DFT (r2SCAN) run on titanium platinum carbide Ti3PtC in Imma finished: mean interband ε2 from 800 to 2500 nm = 32
DFT (r2SCAN) run on CaRh6Bi4 intermetallic in P-6m2 finished: mean interband ε2 from 800 to 2500 nm = 31
DFT (r2SCAN) run on Li2Ca7TlN2 in Cmmm finished: mean interband ε2 from 800 to 2500 nm = 14
DFT (r2SCAN) run on ZrAu4In intermetallic in Cmmm finished: mean interband ε2 from 800 to 2500 nm = 28